Calculated properties

Sr5Bi3F (I4/mcm)
functional: HSE06 + SOC
Seebeck coefficient at zero doping and T = 300 K: 8 μV K⁻¹
Seebeck coefficient at zero doping and T = 600 K: 15 μV K⁻¹
Seebeck coefficient at zero doping and T = 900 K: 16 μV K⁻¹

Cu$_2$ZnSiTe$_2$Se$_2$ (C2, monoclinic)
functional: r2SCAN + SOC
remark: The undoped crystal's own electrons and holes change the coefficient by 10 μV/K or more up to 10¹⁸ per cm³ at 600 K and up to 10¹⁹ at 900 K, and the second set's often at heavier doping and lower temperature too. Those values, of which some even have their sign reversed, hang on the gap, and on giving electrons and holes the same relaxation time. r2SCAN usually makes a gap too narrow. HSE06 gives these bands a gap of 1.24 eV
Seebeck coefficient S of the undoped material in its most conductive direction at 600 K: -359 μV K⁻¹
Seebeck coefficient S of the undoped material in its most conductive direction at 900 K: -243 μV K⁻¹
Seebeck coeff. (intrinsic, 2nd most conductive direction, 600 K): -357 μV K⁻¹
Seebeck coeff. (intrinsic, 2nd most conductive direction, 900 K): -254 μV K⁻¹
S (undoped, third-best conducting axis, 600 K): -344 μV K⁻¹
S (undoped, third-best conducting axis, 900 K): -208 μV K⁻¹

titanium diantimonide (I4/mcm, tetragonal)
functional: HSE06 + SOC
Seebeck coefficient at zero doping and T = 300 K: -18 μV K⁻¹
Seebeck coefficient at zero doping and T = 600 K: -31 μV K⁻¹
Seebeck coefficient at zero doping and T = 900 K: -29 μV K⁻¹

ZnSnSbP (Cc, monoclinic)
functional: r2SCAN + SOC
remark: The undoped crystal's own electrons and holes change the coefficient by 10 μV/K or more up to 10¹⁸ per cm³ at 600 K and up to 10¹⁹ at 900 K, and the second set's often at heavier doping and lower temperature too. Those values hang on the gap, and on giving electrons and holes the same relaxation time. r2SCAN usually makes a gap too narrow. HSE06 gives these bands a gap of 0.91 eV
Seebeck coefficient S of the undoped material in its most conductive direction at 300 K: -54 μV K⁻¹
Seebeck coefficient S of the undoped material in its most conductive direction at 600 K: -38 μV K⁻¹
Seebeck coefficient S of the undoped material in its most conductive direction at 900 K: -37 μV K⁻¹
Seebeck coeff. (intrinsic, 2nd most conductive direction, 300 K): -641 μV K⁻¹
Seebeck coeff. (intrinsic, 2nd most conductive direction, 600 K): -346 μV K⁻¹
Seebeck coeff. (intrinsic, 2nd most conductive direction, 900 K): -237 μV K⁻¹

LiSbS$_2$ (C2/c, monoclinic)
functional: r2SCAN + SOC
remark: The undoped crystal's own electrons and holes change the coefficient by 10 μV/K or more up to 10¹⁸ per cm³ at 600 K and up to 10¹⁹ at 900 K, and the second set's often at heavier doping and lower temperature too. Those values hang on the gap, and on giving electrons and holes the same relaxation time. r2SCAN usually makes a gap too narrow. HSE06 gives these bands a gap of 0.92 eV
S (undoped, third-best conducting axis, 300 K): 806 μV K⁻¹
S (undoped, third-best conducting axis, 600 K): 465 μV K⁻¹
S (undoped, third-best conducting axis, 900 K): 343 μV K⁻¹

NbIrSi (Pnma, orthorhombic)
functional: r2SCAN + SOC
remark: The undoped crystal's own electrons and holes change the coefficient by 10 μV/K or more up to 10²¹ per cm³ at 300 K, up to 10²¹ at 600 K and up to 10²¹ at 900 K, and the second set's often at heavier doping and lower temperature too. Those values, of which some even have their sign reversed, hang on the overlap, and on giving electrons and holes the same relaxation time. HSE06 gives these bands no gap
thermopower S (undoped, a direction, 300 K): -5 μV K⁻¹
thermopower S (undoped, a direction, 600 K): -7 μV K⁻¹
thermopower S (undoped, a direction, 900 K): -6 μV K⁻¹
intrinsic Seebeck coefficient along the b axis at 300 K: -3 μV K⁻¹
intrinsic Seebeck coefficient along the b axis at 600 K: -7 μV K⁻¹
intrinsic Seebeck coefficient along the b axis at 900 K: -10 μV K⁻¹

BaAg$_2$GeTe$_3$S (P1, triclinic)
functional: r2SCAN + SOC
remark: The undoped crystal's own electrons and holes change the coefficient by 10 μV/K or more up to 10¹⁹ per cm³ at 600 K and up to 10¹⁹ at 900 K, and the second set's often at heavier doping and lower temperature too. Those values, of which some even have their sign reversed, hang on the gap, and on giving electrons and holes the same relaxation time. r2SCAN usually makes a gap too narrow. HSE06 gives these bands a gap of 0.65 eV
Seebeck coefficient S of the undoped material in its most conductive direction at 300 K: 36 μV K⁻¹
Seebeck coefficient S of the undoped material in its most conductive direction at 600 K: 20 μV K⁻¹
Seebeck coefficient S of the undoped material in its most conductive direction at 900 K: 9 μV K⁻¹
Seebeck coeff. (intrinsic, 2nd most conductive direction, 300 K): -42 μV K⁻¹
Seebeck coeff. (intrinsic, 2nd most conductive direction, 600 K): -21 μV K⁻¹
Seebeck coeff. (intrinsic, 2nd most conductive direction, 900 K): -23 μV K⁻¹

Ca3BN3 (P4/mmm)
functional: r2SCAN + SOC
remark: The undoped crystal's own electrons and holes change the coefficient by 10 μV/K or more up to 10¹⁸ per cm³ at 900 K, and the second set's often at heavier doping and lower temperature too. Those values hang on the gap, and on giving electrons and holes the same relaxation time. r2SCAN usually makes a gap too narrow. HSE06 gives these bands a gap of 1.32 eV
Seebeck coefficient at zero doping and T = 600 K: -220 μV K⁻¹
Seebeck coefficient at zero doping and T = 900 K: -126 μV K⁻¹